Calculated properties

We ran r2SCAN on an interstitial carbon atom in TaB2 [P6/mmm, hexagonal] (most favorable site, C coordination: 2 B, host B off-lattice) (remark: the real crystal is probably full of vacancies, unlike this ideal one) and found that its shortest C-B interatomic distance is 1.42 angstrom and its off-center displacement of C from the vacancy at the nearest ideal B site is 0.89 angstrom.